Calculated properties

## low-density a-InGaZnO4 (ρ = 5.24 g/cm³), O atom (neighbours Ga at 1.91 Å (which has 4 O), Zn at 1.92 Å (4 O), Ga at 1.94 Å (4 O), Zn at 2.43 Å (4 O); 2.71 Å from the defect) at an O vacancy (charge +2; the missing O was bonded to 2 In and 2 Zn; nearest metals In at 2.0 Å, Zn at 2.2 Å, Zn at 2.3 Å, Ga at 3.4 Å and Ga at 3.8 Å)
LAK ΔSCF on r²SCAN geometries results
remark: not checked against measurements; a learned potential made the glass; includes a lasting rearrangement of the glass; without the cell's charged background, about 0.2 eV higher per unit of positive charge
O 1s core-level binding energy shift relative to the O average in the defect-free film: 0.80 eV